First-principles data

With optB88-vdW on rev-vdW-DF2 geometries, we obtain for an ordered monolayer of the amine C8H19N (R-NH2 → RNH2*, R = octyl) on bare α-Al2O3(1-102) (4.11 molecules per nm², 1 per cell) (remark: not checked against measurements) a reaction energy per molecule (from the uncoated surface and the gas, negative if favourable) of -2.67 eV.
With r²SCAN, we obtain for a Ga atom (with a share of the trapped electrons; neighbours O at 1.84, 1.85 and 1.86 Å; nearest metal Ga at 2.43 Å; 1.61 Å from the defect) at an O vacancy (charge 0; the missing O was bonded to 2 Ga and 1 Zn; nearest metals Ga at 1.5 Å, Ga at 1.6 Å, Zn at 2.4 Å, Ga at 3.3 Å and Zn at 3.5 Å) in amorphous phase of In-Ga-Zn-O with 1:3:6 cation stoichiometry (remark: not checked against measurements; a learned potential made the glass; with the core hole its sign may differ) an initial-state Ga 1s binding-energy shift (relative to its element's mean in the defect-free film) of -0.20 eV and an initial-state Ga 1s binding-energy shift (relative to the same atom without the defect) of 0.26 eV.
Calculations on a nearest-neighbor O_C–V_C pair in cubic diamond (carbon) (net magnetization 2 μB (q = 0), 3 μB (q = -1)) with r²SCAN (remark: the spin is unsure; this method missed its lab check) yield a transition level above valence band (0/-1) of 2.33 eV and a transition level below conduction band (0/-1) of 2.03 eV.
With HSE06 (partly with r2SCAN force constants) + T-matrix, we obtain for interstitial Fe in α-Ga2O3 [R-3c] (charge +2, 4 unpaired electrons) (remark: not checked against measurements; the defect's scattering is probably a little low; a charged defect's resonance can depend on the cell's size; leaves out scattering by the defect's spin or reorientation) a lowest resonant phonon-scattering frequency (sharp or broad, from the scattering phase shifts) of 3.1 THz.
Calculations on an In atom (bonded to 3 Cl, and to Ru of the surface) of intact adsorbed InCl3 on ruthenium (0001) bearing a complete H adlayer in the fcc positions (surface concentration Γ = 0.99 nm⁻²) with PBEsol ΔSCF on r2SCAN+rVV10 geometries (remark: not checked against measurements) yield a core-level In 3d5/2 binding-energy shift (relative to In bonded to 3 Cl in gaseous InCl3, after adding the adsorbate-free surface's work function) of -4.10 eV.
Calculations on an ordered monolayer of the phosphonic acid C6H7O3P (R-PO(OH)2 → RPO3H* + ½ H2, R = phenyl) on clean tantalum (110) surface (3.72 molecules per square nanometre, with 2 in the computational cell) with BEEF-vdW on rev-vdW-DF2 geometries (remark: this kind of calculation missed its lab check; such changes were mostly too negative; a ring has leant over, and binds through its carbons) yield a change in work function on coating of -0.88 eV.
Calculations on the 14 O atoms (those within 4 Å of the defect) at an O vacancy (charge 0; the missing O was bonded to 2 In and 1 Zn; nearest metals In at 1.7 Å, In at 2.2 Å, Zn at 2.4 Å, In at 3.0 Å and In at 3.1 Å) in amorphous In-Ga-Zn oxide (In:Ga:Zn = 2:1:3) with r²SCAN (remark: not checked against measurements; a learned potential made the glass) yield a mean initial-state O 1s binding-energy shift (relative to the same atoms without the defect) of 0.06 eV.
Calculations on the aqueous cleavage of the Si-P bond of SiH2(OH)-PH2 (a cluster model of phosphorus-doped silicon) by HF2⁻ with NH4⁺ (associative route in 1 M pre-associated etchant with 3 extra explicit solvent waters) with LC-ωPBE-D3(BJ)/SMD//B3LYP-D4 (remark: this method missed its lab check; the change with temperature is unreliable) yield a log10 of the Eyring rate per bond in s⁻¹ (80 °C, 1 mol/L of preassociated etchant) of 3.2.
Calculations on the reaction Ir(C2H4)2(acac)* + H* → Ir(C2H4)2* + Hacac* on Ir(100) (Hacac: acetylacetone (enol), acac: acetylacetonate) with harmonic transition-state theory on r2SCAN+rVV10//rev-vdW-DF2 (remark: the same calculation in rev-vdW-DF2 missed its lab check on barriers; the saddle is only one stage's, and another may be higher; DFT didn't follow the whole path; an earlier saddle may be higher) yield a log10 of the forward rate constant in s⁻¹ (200 °C, per site at unit coverages) of 1.8, a log10 of the forward rate constant in s⁻¹ (300 °C, per site at unit coverages) of 3.7 and a log10 of the forward rate constant in s⁻¹ (400 °C, per site at unit coverages) of 5.1.
Calculations on the point defect Ir_Si in zinc-blende SiGe (atomically ordered alloy, net magnetization 0 μB/cell (q = +1), 1 μB/cell (q = 0)) with HSE06 (remark: such values missed their lab check) yield an emission width at 0 K (electron capture at charge +1) of 0.09 eV and an emission width at 0 K (hole capture at charge 0) of 0.09 eV.
With LAK on r2SCAN geometries, we obtain for an O atom (bonded to 1 In and 3 Zn; 2.99 Å from the defect) at an O vacancy (charge 0; the missing O was bonded to 1 In and 3 Zn; nearest metals Zn at 1.3 Å, Zn at 1.5 Å, Zn at 2.1 Å, In at 2.6 Å and In at 3.4 Å) in amorphous In-Zn-O with In:Zn = 1:5 (remark: such values missed their lab check; a learned potential made the glass; includes a lasting rearrangement of the glass) a quadrupole coupling C_Q of ¹⁷O of 2.04 MHz.
With ωB97X-D3(BJ), we obtain for gas-phase silyl group transfer between YCl3 and SiHCl3 producing Y(SiCl3)Cl2 and HCl a Y-Cl distance (reacting bond in the first reactant) of 2.43 Å, a Y-Cl Mayer bond order (reacting bond in the first reactant) of 1.02, a Hirshfeld charge on the Y in the first reactant of 0.87 e, a H-Si distance (reacting bond in the second reactant) of 1.47 Å and a H-Si Mayer bond order (reacting bond in the second reactant) of 0.94.